Computed values

Calculations on the (110) surface plane of Ra2CaSeO6 (space group No. 225) (thickness t = 11.7 Å) with HSE06 yield a calculated bandgap energy of 3.09 eV.